{"formula": "Mg2SiO4", "sg": "Fd-3m, no. 227", "case": "Au dopant on a Si site, 1 in every 8 substituted", "xc": "PBEsol", "net spin magnetic moment per cell [Bohr magnetons]": 3, "maximum atom-resolved spin moment [Bohr magnetons]": 0.960}
{"formula": "Be2Zn5S4Se3", "sg": "R3m, no. 160", "case": "neutral native Zn interstitial, 56 atoms per supercell", "xc": "r²SCAN+D3(BJ)", "net spin magnetic moment per cell [Bohr magnetons]": 0.000, "maximum atom-resolved spin moment [Bohr magnetons]": 0.000}
{"formula": "Ba2CdPoO6", "sg": "Fm-3m", "case": "As substituting for Po, 1 in 4", "xc": "AM05", "net spin magnetic moment per cell [Bohr magnetons]": 1.074, "maximum atom-resolved spin moment [Bohr magnetons]": 0.144}
{"formula": "In3AlAs4", "sg": "R3m, no. 160", "case": "neutral As vacancy (site 6 of 8), 48 atoms per supercell", "xc": "r²SCAN+D3(BJ)-ATM", "remark": "doubtful", "net spin magnetic moment per cell [Bohr magnetons]": 0.333, "maximum atom-resolved spin moment [Bohr magnetons]": 0.045}
{"formula": "Re2S3Te", "sg": "P-1, no. 2", "case": "I dopant on a S site (site 2 of 3), 1 in every 18 substituted", "xc": "r²SCAN+rVV10", "net spin magnetic moment per cell [Bohr magnetons]": 1, "maximum atom-resolved spin moment [Bohr magnetons]": 0.467}
{"formula": "LiLa2FeO6", "sg": "R-3, no. 148", "case": "K dopant on a La site, 1 in every 8 substituted", "xc": "PBEsol", "remark": "not the ground state", "net spin magnetic moment per cell [Bohr magnetons]": 14, "maximum atom-resolved spin moment [Bohr magnetons]": 2.183}
{"formula": "RbBaBr3", "sg": "Pmmn, no. 59", "case": "Sr dopant on a Rb site, 1 in every 6 substituted", "xc": "LDA", "remark": "doubtful", "net spin magnetic moment per cell [Bohr magnetons]": 0.167, "maximum atom-resolved spin moment [Bohr magnetons]": 0.045}
{"formula": "Cd2OS", "sg": "Pnma", "case": "neutral Cd vacancy (4-fold site), 32-atom cell", "xc": "PBEsol", "remark": "doubtful", "net spin magnetic moment per cell [Bohr magnetons]": 0.284, "maximum atom-resolved spin moment [Bohr magnetons]": 0.045}
{"formula": "MgAl2Se4", "sg": "I-42m, no. 121", "case": "Sb dopant on a Se site, 1 in every 20 substituted", "xc": "LDA", "net spin magnetic moment per cell [Bohr magnetons]": 0.997, "maximum atom-resolved spin moment [Bohr magnetons]": 0.269}
{"formula": "wurtzite SiC", "case": "Ir dopant on a Si site, 4.17% Ir doping", "xc": "HSE06", "net spin magnetic moment per cell [Bohr magnetons]": 1, "maximum atom-resolved spin moment [Bohr magnetons]": 0.288}
{"formula": "K2Sb2SeTe3", "sg": "P1, no. 1", "case": "neutral Se on the Sb site (site 1 of 2), 32 atoms per supercell", "xc": "PBEsol", "remark": "doubtful: the moment doesn't fit the electron count, so bands are partly filled on this k-mesh", "net spin magnetic moment per cell [Bohr magnetons]": 0.747, "maximum atom-resolved spin moment [Bohr magnetons]": 0.128}
{"formula": "alpha-MoO3", "case": "Gd dopant on a Mo site, 25% Gd doping", "xc": "rVV10", "net spin magnetic moment per cell [Bohr magnetons]": 6, "maximum atom-resolved spin moment [Bohr magnetons]": 6.795}